Calculated properties

* Ti₄CN₂ (space group P1, triclinic): PET-OMAD-S (machine-learned potential) E_form -1.46 eV per atom
* YSc₂Pd₃ (space group P4/mmm, tetragonal), (101)-oriented surface, d_slab = 9.4 Å: SevenNet-0 (machine-learned potential) E_surf 1.13 J/m2
* Ba3Cu6SiGe2 (space group C2/m): DFT (PBEsol) DOS within ~0.4 eV of E_F 0.438 states/eV per atom, maximum phonon frequency at Γ (simulation cell) 331.5 1/cm, mixing enthalpy with respect to R-3m BaCu₂Si and R-3m BaCu₂Ge 0.409 meV atom⁻¹
* Cd₂OS (space group Cm, monoclinic), (010)-oriented surface, d_slab = 7.7 Å: HSE06 hybrid DFT calculated VBM–CBM gap 2.22 eV
* PtAu₈ (space group I4/mmm, tetragonal): EAM (force field) Voigt–Reuss–Hill shear modulus 27.75 GPa, polycrystalline Young's modulus (Hill) 78.86 GPa, elastic constant C11 208.0 GPa, elastic constant C12 128.9 GPa, elastic constant C13 158.4 GPa, elastic constant C33 191.5 GPa
* InNbO4 (space group P2/c), P substituting for In, 1 in 4: vdW-DF-cx calculated widest DOS gap near the Fermi level E_F 1.490 eV, calculated E_LUMO − E_HOMO 1.490 eV
* LaRh2Si2N (space group I4/mmm), O substituting for N, 1 in 5: HSE06 hybrid DFT (remark: doubtful: it includes the strain energy of another functional's geometry) ΔE_sub -1.99 eV
* β′-Mg₉Si₅, Au replacing Si (AuSi) (site 3 of 3), site fraction 1/10: r2SCAN+rVV10 (remark: doubtful: it includes the strain energy of another functional's geometry) ΔE_sub -0.47 eV
* GaAl7N8 (space group Fmm2), neutral Ga-on-Al antisite (site 3 of 4), 64-atom cell: DSH calculated widest DOS gap near the Fermi level E_F 5.040 eV, calculated E_LUMO − E_HOMO 5.040 eV
* MgLaAu₂Zn₂ (space group P-3m1, trigonal): r2SCAN meta-GGA E_form -0.62 eV per atom
* Zr₃AlN (space group Cmcm, orthorhombic): r2SCAN+D3(BJ)-ATM E_form -1.12 eV per atom
* CoPt5Ni6 (space group Immm): PET-OMat-S (machine-learned potential) compression modulus 202 GPa
* CrB-type YGe, (100)-oriented surface, d_slab = 4.2 Å: optPBE-vdW (remark: doubtful: it includes the strain energy of another functional's geometry) E_surf 1.51 J/m2
* PdV₂Te₆, W replacing vanadium (W(V)) in a sheet, site fraction 1/6: MACE-MPA-0 (machine-learned potential) (remark: doubtful: it relaxed to a cell whose proportions differ from the given one's by over 8%) ΔE_sub 0.87 eV
* layered perovskite Li₂SrTa₂O₇ (space group I4/mmm, tetragonal), F replacing O (FO) (5-fold site), site fraction 1/14: DFT (PBEsol) (remark: doubtful) total spin magnetic moment of the cell 0.246 Bohr magnetons, maximum site-projected spin moment 0.038 Bohr magnetons
* Cu₅Zn₂Al, (100)-oriented film, thickness ≈ 7 Å, indexed as {110} in the underlying tetragonal cell, In substituted for the outermost Al: GAM (remark: doubtful) DOS within ~0.2 eV of E_F 0.355 states/eV per atom
* Nb₂W₂Mo₃ (space group C2/m, monoclinic), (001)-oriented surface, d_slab = 7.0 Å: HSE06 hybrid DFT (remark: doubtful) DOS within ~0.2 eV of E_F 0.675 states/eV per atom
* FeSi-type osmium monosilicide (space group P2₁3, cubic): TM optical transition energy (median) 2.776 eV
* Mo2Re2S5Te3 (space group Pm), neutral Te vacancy (site 1 of 3), 48-atom cell, from the pure elements: optB88-vdW (remark: doubtful: it includes the strain energy of another functional's geometry) E_f 0.86 eV
* La5YSb6 (space group C2/m), neutral Sb vacancy (site 1 of 2), 36-atom cell: HSE06 hybrid DFT DOS within ~0.4 eV of E_F 0.225 states/eV per atom
* BaPd₄Ge₄ (space group I4/m, tetragonal), (101)-oriented surface, d_slab = 8.3 Å: MS-PBEl electron work function 2.93 eV
* rhombohedral BaTiO3 (space group R3m), Rb substituting for Ba, 1 in 9: MACE-MPA-0+D3(BJ) (machine-learned potential) ΔE_sub 3.97 eV
* Cs2UI4Br2 (space group I4/mmm): r2SCAN meta-GGA (remark: doubtful: the gap is so narrow that the bands may be inverted) conduction-band effective mass 2.79 m0
* NbRuCu (space group I4mm, tetragonal), (110)-oriented surface, d_slab = 6.8 Å: r2SCAN meta-GGA average nearest-neighbour interatomic distance 2.575 Å, slab thickness d between the centres of the outermost atoms 4.713 Å, min. internuclear distance 2.482 Å
* Zr3Zn4In2 (space group C2/m), (010) surface, 6.6 Å film: HSE06 hybrid DFT DOS within ~0.2 eV of E_F 0.668 states/eV per atom
* In2AlP2As (space group P3m1), Zn substituting for In (site 1 of 4), 1 in 16: r2SCAN meta-GGA (remark: doubtful) total spin magnetic moment of the cell 0.435 Bohr magnetons, maximum site-projected spin moment 0.036 Bohr magnetons
* scheelite calcium tungsten oxide, Pb replacing Ca (PbCa), with 25% lead: DD-RSH-CAM calculated widest DOS gap near the Fermi level E_F 6.418 eV, calculated E_LUMO − E_HOMO 6.418 eV
* Mg₄Zr₄Pd₃Pt₅ (space group Cm, monoclinic): DFT-LDA (remark: doubtful: it includes the strain energy of another functional's geometry) E_form -0.86 eV per atom
* Rb₅TlCl₂Br₄ (space group Cm, monoclinic): HSE06 hybrid DFT calculated VBM–CBM gap 4.94 eV
* L12 CrPt₃ (space group Pm-3m, cubic), Sb replacing Cr (SbCr), site fraction 1/8: r2SCAN meta-GGA DOS within ~0.4 eV of E_F 1.053 states/eV per atom, DOS spin polarization near E_F 48.81 %, maximum site-projected spin moment 3.273 Bohr magnetons
* ThRuSi₃ (space group I4mm, tetragonal), Al replacing Si (AlSi) (4-fold site), site fraction 1/15: DFT (PBEsol) DOS within ~0.4 eV of E_F 0.389 states/eV per atom
* Nb3V2C2N3 (space group P3m1), neutral V-on-Nb antisite (site 3 of 3), 40-atom cell, from the pure elements: DFT (PBEsol) E_f 0.17 eV